Computed values

Compound	Symmetry	Method	Permittivity at 633 nm (ε1)	Permittivity at 633 nm (ε2)
NdPdGe2	Cmcm	r²SCAN	0.47	17
Ga3InPt4Y2	No. 115	r²SCAN	-5.1	10
Mg5SrBa6	No. 71	r²SCAN	-3.8	8.7
In2BiSb	P-4m2	r2SCAN+rVV10	7.8	14
Al16Pt3Sc4	No. 123	r²SCAN	2.4	26
Sn4InBa	No. 71	r²SCAN	-12	25
Mo4Zr3	No. 139	r²SCAN	0.24	34
PtBa2As3	No. 69	r2SCAN+rVV10	6.6	14
PbAg2K3Cl9	No. 164	r2SCAN+rVV10	-0.37	1.5
Pt8Y	No. 139	r²SCAN	-12	19
Sn3CaBa	No. 131	r²SCAN	-1.3	16
GaCoFeMn	No. 47	r²SCAN	-2.8	22
SnLa4Se2S	No. 74	r2SCAN+rVV10	3.1	8.2
La8SiBi3Te4	No. 166	r2SCAN+rVV10	8.4	6.9
AuAsTe4	No. 12	r2SCAN+rVV10	-28	11
Sc2Ti2C3	C2/m	r²SCAN	4.1	13
AuCuPd2Ti	No. 11	r²SCAN	4.5	29
Rh2SiAs	No. 26	r²SCAN	14	18
BiBa2Sb	No. 38	r2SCAN+rVV10	14	10
ZnCo2MnC	No. 123	r²SCAN	5.7	17
Rh5Ba2Ge4	No. 69	r²SCAN	0.76	13
Ir2Sr3Ge3	No. 63	r²SCAN	-0.57	11
Ga4PdCa	No. 51	r²SCAN	-11	36
Sn4AuCu3La2	No. 115	r²SCAN	-0.90	20
Ga5Cu5Y2	No. 47	r²SCAN	-4.4	22
Pd3Mg2Ba	No. 191	r²SCAN	-6.9	15
MoNi3P2	Pmc21	r²SCAN	6.0	21
MoZrHf4	No. 12	r²SCAN	0.54	16
YAuSb	P3m1	r2SCAN+rVV10	6.9	15
Ga2Rh2CaB	No. 123	r²SCAN	0.70	11
Ir7Ca3B2	No. 166	r²SCAN	-15	26
SnV8Ta3	No. 156	r²SCAN	1.6	30